Relaxed structures from a DFT study of the gas-phase ligand exchange Mo(C2H5)Cl3 + Zn(C2H5)2 → Mo(C2H5)2Cl2 + Zn(C2H5)Cl

They can include metastable forms and fragments. Learned potentials proposed many of the starting structures.

A free molecule (4 C, 2 Cl, 10 H and 1 Mo atoms, triplet), relaxed in ωB97X-D3(BJ):
17
pbc="F F F"
Mo -0.783 -0.262 -0.742
C 0.611 1.226 -1.098
H 0.646 2.088 -0.418
H 0.557 1.567 -2.143
C 1.685 0.182 -0.845
H 2.291 0.382 0.049
H 2.333 -0.002 -1.713
H 1.251 -0.848 -0.652
C -0.629 -1.233 1.08
H 0.3 -1.771 1.312
H -1.5 -1.884 1.248
C -0.746 0.133 1.736
H -1.63 0.238 2.379
H 0.16 0.439 2.277
H -0.902 0.965 0.981
Cl -3 0.282 -0.796
Cl -0.645 -1.501 -2.654

A free molecule (4 C, 2 Cl, 10 H and 1 Mo atoms, singlet), relaxed in ωB97X-D3(BJ):
17
pbc="F F F"
Mo -0.778 0.198 -0.755
C 0.809 1.495 -0.507
H 0.94 2.001 0.46
H 0.84 2.227 -1.328
C 1.72 0.295 -0.714
H 2.325 0.047 0.169
H 2.359 0.381 -1.604
H 1.146 -0.661 -0.92
C -0.872 -1.478 0.446
H -0.067 -2.224 0.389
H -1.852 -1.968 0.348
C -0.769 -0.537 1.635
H -1.65 -0.563 2.291
H 0.149 -0.674 2.224
H -0.729 0.554 1.329
Cl -0.783 -0.333 -2.971
Cl -2.788 1.239 -0.493

The products' complex (6 C, 3 Cl, 15 H, 1 Mo and 1 Zn atoms, triplet), relaxed in ωB97X-D3(BJ):
26
pbc="F F F"
Mo -0.854 0.619 -1.143
C 0.33 0.407 -2.849
H 0.906 -0.524 -2.907
H -0.182 0.636 -3.79
C 1.082 1.569 -2.252
H 1.026 2.49 -2.846
H 0.644 1.938 -1.254
H 2.115 1.335 -1.961
Cl -0.846 1.918 1.054
Cl 0.626 -0.959 0.09
Cl -2.249 2.193 -2.139
Zn 0.539 0.372 2.009
C 1.448 0.037 3.712
H 0.688 0.015 4.512
H 2.089 0.907 3.937
C 2.274 -1.256 3.718
H 1.648 -2.143 3.523
H 3.058 -1.246 2.943
H 2.778 -1.421 4.687
C -1.856 -0.992 -2.012
H -1.283 -1.925 -2.067
H -2.361 -0.761 -2.956
C -2.735 -0.872 -0.793
H -2.694 -1.74 -0.121
H -3.768 -0.576 -1.014
H -2.422 -0.023 -0.082

The reactants' complex (6 C, 3 Cl, 15 H, 1 Mo and 1 Zn atoms, triplet), relaxed in ωB97X-V:
26
pbc="F F F"
Mo 1.291 0.446 0.063
C 1.895 0.816 -1.9
H 1.04 0.924 -2.588
H 2.431 1.782 -1.848
C 2.84 -0.315 -2.33
H 3.263 -0.098 -3.326
H 3.686 -0.433 -1.633
H 2.319 -1.285 -2.402
Cl -0.019 2.067 1.004
Cl 1.364 -1.674 0.931
Cl 3.268 1.206 0.926
Zn -1.324 -0.435 0.9
C -2.237 -0.691 2.602
H -2.602 -1.733 2.655
H -3.142 -0.056 2.615
C -1.352 -0.377 3.819
H -0.456 -1.02 3.852
H -0.998 0.668 3.809
H -1.894 -0.527 4.77
C -0.864 -0.441 -1.074
H -1.386 -1.423 -1.128
H 0.072 -0.719 -1.593
C -1.639 0.615 -1.875
H -2.652 0.773 -1.465
H -1.762 0.33 -2.935
H -1.141 1.598 -1.848
